Calculated properties

amorphous InGaZnO4, In atom (bonded to 6 O; 3.32 Å from the defect) at interstitial H (charge +1; as a hydroxyl; nearest metals In at 2.3 Å, Ga at 2.4 Å, In at 2.5 Å, Ga at 2.6 Å and Ga at 2.9 Å) / HSE06 on r²SCAN geometries (remark: such values missed their lab check, which had only other elements; a learned potential made the glass) / quadrupole coupling C_Q of ¹¹⁵In: 138 MHz
Ru(0001)-(2×2) with 0.25 ML of O in hcp sites, C atom (bonded to 2 H, N and C; one of 2 alike) of intact adsorbed SiMe3(NEt2), surface coverage 0.99 nm⁻² / r²SCAN ΔSCF on r²SCAN+rVV10 geometries (remark: not checked against measurements) / core-level C 1s binding-energy shift (relative to C bonded to 2 H, N and C in gaseous SiMe3(NEt2), after adding the adsorbate-free surface's work function): -0.61 eV / initial-state part of the C 1s shift (relative to C bonded to 2 H, N and C in gaseous SiMe3(NEt2), after adding the adsorbate-free surface's work function): 1.15 eV / final-state (screening) part of the C 1s shift (relative to C bonded to 2 H, N and C in gaseous SiMe3(NEt2), after adding the adsorbate-free surface's work function): -1.76 eV
gaseous TeI⁺, triplet, cation of: tellurium monoiodide / B2GP-PLYP-D3(BJ)//ωB97X-D3(BJ) (remark: the singlet is spin-contaminated, so the true gap is probably about twice this) / electronic energy of the singlet relative to the triplet: 0.28 eV
a-SiO₂ surface at a coverage of 4.1 OH/nm², band of the O-H stretch of OH bonded to Si (2 modes per cell) at the reacting site after the step O-H* + O-HfCl3* → (O)2HfCl2* + HCl (earlier: HfCl4 binds at O-H and loses Cl as HCl), 1.5 nm² surface cell / PBEsol (remark: not checked against measurements; one small patch, and a learned potential made the glass; the product may have lower forms) / infrared intensity (per cell, field normal to the surface): 37 km/mol
Ti_3 cluster on the clean TiN(100) surface, best structure from the search, no reaction with the substrate / r²SCAN+rVV10 (remark: this method missed its lab check; its magnetic state differs between methods) / binding energy per atom against isolated adatoms (positive if bound): 0.88 eV / energy to detach one atom as an isolated adatom: 1.32 eV / energy per atom relative to the bulk metal: 1.29 eV / binding energy per atom against free atoms (positive if bound): 3.59 eV
Ga₂O₃ in the amorphous state, H atom (neighbours Ga at 1.61 Å (which has 3 O), Ga at 2.16 Å (3 O); nearest O at 2.60 and 2.69 Å) at an O vacancy holding one H (charge 0; as H on metal; the missing O was bonded to 3 Ga; nearest metals Ga at 1.8 Å, Ga at 1.9 Å, Ga at 2.1 Å, Ga at 3.1 Å and Ga at 3.3 Å) / r2SCAN (remark: a learned potential made the glass; this form is never the stable one in HSE06) / net s spin on the atom (in its PAW sphere): 0.028 electrons
gaseous Cd(OH)2⁻, doublet, anion of: dihydroxocadmium / ωB97X-D3(BJ) / Hirshfeld charge on the Cd atom: 0.02 e / Hirshfeld charge on each hydroxo ligand: -0.51 e / Hirshfeld spin population on the Cd atom: 0.75 / Hirshfeld spin population on each hydroxo ligand: 0.12
orthorhombic antipolar ZrO₂ (space group No. 61, Pbca) containing barium on 9.38% of its cation sites and charge-balancing oxygen vacancies on 4.69% of its O sites, σ = 0, single SQS configuration, Zr₂₉Ba₃O₆₁ / r²SCAN+rVV10 / effective coordination number of Ba: 6.9 / mean bond length of Ba: 2.607 Å / effective coordination number of Zr: 6.5 / mean bond length of Zr: 2.142 Å / effective coordination number of O: 3.2 / mean bond length of O: 2.145 Å
the gas-phase dissociative ionization e⁻ + Ru(O)H2 → RuH2⁺ (rearranged) + O + 2 e⁻ / PBE0-D3(BJ)//ωB97X-D3(BJ) (remark: not checked against measurements) / thermochemical threshold energy at 0 K: 12.39 eV
Si (elemental silicon), substitutional Au adjacent to C in an interstitial position (Au(Si)–Cᵢ), charge 0, spin 3/2, about Cs symmetry, nucleus: Si with 4 Si at 2.32 to 2.36 Å, 3.39 Å from the atom with the most spin, mean of 2 alike / r²SCAN on HSE06 geometries (remark: a state with opposed spins is lower; the ground state is unsure; the isotropic part lacks core polarization) / isotropic ²⁹Si hyperfine coupling a: -16.0 MHz / axial ²⁹Si hyperfine coupling b (A∥ = a + 2b): -3.20 MHz
amorphous In-Ga-Zn-O (In:Ga:Zn = 2:2:1), O atom (bonded to 3 In and 1 Ga; 2.56 Å from the defect) at interstitial H (charge -1; as a hydroxyl; nearest metals Ga at 2.4 Å, In at 2.6 Å, In at 2.6 Å, In at 2.6 Å and In at 2.9 Å) / HSE06 on r²SCAN geometries (remark: such values missed their lab check; a learned potential made the glass; it may ionize in a larger cell; metals trap two of the electrons, and in HSE06 such forms are almost never as stable as charge +1) / quadrupole coupling C_Q of ¹⁷O: 3.44 MHz
the reaction Ru(CH3CH(CH2)CH3)Cl(CO)3* + H* → RuCl(CO)3* + CH3CH(CH3)CH3* on Al-terminated RuAl(100) / optB88-vdW//rev-vdW-DF2 (remark: the same calculation in rev-vdW-DF2 missed its lab check) / activation barrier from the separately adsorbed reactants: 1.59 eV